Computed values

[r2SCAN+rVV10] nickel selenide (P-3m1), neutral V(Ni) defect, 36 atoms/cell: mean outward relaxation of the nearest neighbours around the defect = -0.079 Å, maximum atomic displacement in the host lattice = 0.092 Å
[r²SCAN] NiYGe3 (Cmmm), (100) surface, slab thickness = 4.0 Å: WF = 4.4 eV
[HSE06] CdCaCs2I6 (P-3m1), (10-10) surface, slab thickness = 7.1 Å: electron affinity (EA) = 2.4 eV
[BEEF-vdW] In2GaAl3N6 (Pm), neutral N interstitial, 24-atom cell: total magnetization of the cell = 1 Bohr magnetons, largest on-site spin moment = 0.463 Bohr magnetons
[AM05] HgCd4S4Se (Cm), (010) surface, slab thickness = 8.3 Å: ionisation energy = 5.8 eV
[HSE06] BaO6Cl2 (Fdd2): calculated smallest direct gap = 7.394 eV
[EV93] MnZnAsO (P4mm), neutral As(i) defect, 32 atoms/cell: spin polarization around the Fermi energy = 14.94 %, total magnetization of the cell = 0.896 Bohr magnetons, largest on-site spin moment = 4.204 Bohr magnetons
[HSE12] RuTa2N3 (P-62m): DOS near EF (about ±0.2 eV) = 0.234 states/eV per atom
[HSE12s] La2C2O (C2/c), (010) surface, 4.3 Å film (remark: doubtful): WF = 1.7 eV
[LDA] Ti5In2Sn (I4/mmm), neutral In-on-Ti antisite (next to 4 Sn and 8 Ti), 40-atom cell, from the pure elements (remark: doubtful: it includes the strain energy of another functional's geometry): formation energy E_f = 0.0 eV
[PBEsol] Ca2AlGeAs (P21/m): Hill-averaged shear modulus GH = 25.33 GPa, polycrystalline Young's modulus (Hill) = 65.05 GPa, Hill-averaged Poisson ratio = 0.284, aggregate compressional wave velocity VP = 4.884 km s⁻¹, S-wave velocity of the polycrystalline material = 2.682 km s⁻¹, elastic Debye temperature θD = 308.5 K
[PBEsol] Rb2TeN2 (C2/c), neutral Te vacancy, 30-atom cell, from the pure elements (remark: doubtful: the cell isn't fully relaxed): formation energy E_f = 2.9 eV